DFT results

## Ni2Ge (P63/mmc), As substituting for Ge, 1 in 12
PET-OMat-S (machine-learned potential) results
substitution energy: 0.38 eV

## Ba2 O6 Sn1 Y1 (Fm-3m), sulfur-on-oxygen substitution (S_O), 1 in every 18 substituted
r2SCAN results
substitution energy: 0.97 eV

## Bi1 N1 Sr3 (P63/mmc), phosphorus-on-nitrogen substitution (P_N), 1 in every 6 substituted
optPBE-vdW results
remark: doubtful: it includes the strain energy of another functional's geometry
substitution energy: 0.74 eV

## Ge2 Sb2 Se1 Te4 (Cm), tin-on-antimony substitution (Sn_Sb) (next to 2 Se and 4 Te), 1 in every 8 substituted
LDA results
remark: doubtful: it includes the strain energy of another functional's geometry
substitution energy: -0.11 eV

## Ba1 F1 Se2 Y1 (P4/mmm), indium-on-yttrium substitution (In_Y), 1 in every 8 substituted
PET-OMAD-S (machine-learned potential) results
substitution energy: 4.49 eV

## B1 Ti1 (Pnma), aluminum-on-boron substitution (Al_B), 1 in every 16 substituted
r2SCAN results
substitution energy: 2.98 eV

## B2 PdIn, calcium-on-indium substitution (Ca_In), 1 in every 16 substituted
PET-OMat-S (machine-learned potential) results
substitution energy: -0.84 eV

## Cu1 Mg3 Rh1 Y3 Zn1 (P3), lanthanum-on-yttrium substitution (La_Y), 1 in every 9 substituted
PBEsol results
substitution energy: 0.17 eV

## Ruddlesden–Popper Sr3Ti2O7 (I4/mmm), potassium-on-strontium substitution (K_Sr) (12-fold site), 1 in every 6 substituted
PBEsol results
substitution energy: 4.58 eV

## N1 Pt1 Sb1 Sr2 (P4/mmm), indium-on-antimony substitution (In_Sb), 1 in every 6 substituted
optB88-vdW results
remark: doubtful: it includes the strain energy of another functional's geometry
substitution energy: 1.24 eV

## Ga3AlPSb3 (Amm2), Se substituting for Sb (next to 4 Ga), 1 in 12
HSE06 results
remark: doubtful: it includes the strain energy of another functional's geometry
substitution energy: 0.00 eV

## langasite-type Ba3Ga3Si2NbO14, germanium-on-silicon substitution (Ge_Si), 1 in every 4 substituted
HSE06 results
remark: doubtful: it includes the strain energy of another functional's geometry
substitution energy: 3.73 eV

## Cd1 S3 Zn2 (Imm2), indium-on-cadmium substitution (In_Cd), 1 in every 5 substituted
PET-OMAD-S (machine-learned potential) results
substitution energy: 0.76 eV

## Ge2 Si1 Ti5 (Fmmm), bismuth-on-silicon substitution (Bi_Si), 1 in every 4 substituted
MACE-MPA-0 (machine-learned potential) results
substitution energy: 1.35 eV

## Au6 Mg1 (P4/mmm), lithium-on-gold substitution (Li_Au) (8-fold site), 1 in every 24 substituted
HSE06 results
substitution energy: -0.84 eV

## Si3 Y5 (P63/mcm), copper-on-silicon substitution (Cu_Si), 1 in every 12 substituted
PBEsol results
substitution energy: 2.14 eV

## KInBr3 (P-3, no. 147), rubidium on the potassium site (9-fold site), 1 out of 8
PBEsol results
substitution energy: -0.10 eV

## Mg5In (C2/m), Al substituting for Mg (site 3 of 3), 1 in 45
r2SCAN+D3(BJ)-ATM results
substitution energy: 0.23 eV

## IrIn3 (Cmcm), Hg substituting for In (3-fold site), 1 in 18
HSE06 results
remark: doubtful: it includes the strain energy of another functional's geometry
substitution energy: 0.54 eV

## scheelite-type ScVO4 (I41/a), Cr substituting for V, 1 in 4
r2SCAN+rVV10 results
substitution energy: 2.58 eV

## Ca1 Cu1 Ge2 Pt1 (I-4m2), sodium-on-calcium substitution (Na_Ca), 1 in every 5 substituted
r2SCAN results
substitution energy: 1.68 eV

## S2 Sn1 (I41/amd), iron-on-tin substitution (Fe_Sn), 1 in every 8 substituted
WC results
remark: doubtful: it includes the strain energy of another functional's geometry
substitution energy: 0.68 eV

## Ge1 Hf1 O8 Ti2 (Pmm2), bismuth-on-germanium substitution (Bi_Ge), 1 in every 4 substituted
HSE06 results
remark: doubtful: it includes the strain energy of another functional's geometry
substitution energy: 3.54 eV

## Br2 H1 K1 (I4/mcm), selenium-on-bromine substitution (Se_Br), 1 in every 16 substituted
WC results
substitution energy: 2.76 eV